V6Rh5Ir (space group C2/m)
functional: r2SCAN
plasma energy: 2.86 eV
root-mean-square Fermi velocity: 2.97 ×10⁵ m/s
ρλ: 19.7 ×10⁻¹⁶ Ω m²
lowest free-carrier plasma energy: 2.23 eV
maximum plasma frequency: 3.57 eV
best-axis ρλ: 12.1 ×10⁻¹⁶ Ω m²